First-principles data

When Zn2CaO3 (C2) is calculated with DFT-PBEsol (remark: doubtful), the directional harmonic mean hole mass ⟨1/mh*⟩⁻¹ is 2.115 m_0. When α-Bi2O3 (P21/c) (+3% biaxial strain in the (010) plane, other dimensions held) is calculated with DFT-PBEsol, the directional harmonic mean hole mass ⟨1/mh*⟩⁻¹ is 1.251 m_0, the strain energy is 14.23 meV atom⁻¹ and the mean biaxial stress (tension positive) is 4.641 GPa. We ran DFT-PBEsol on La2O2Se (P-3m1) and found that its directional harmonic mean hole mass ⟨1/mh*⟩⁻¹ is 0.952 m_0. We ran DFT-r2SCAN on CsCu2Cl3 (Cmcm) (+1.6% biaxial strain in the (001) plane) (remark: doubtful) and found that its directional harmonic mean hole mass ⟨1/mh*⟩⁻¹ is 4.225 m_0.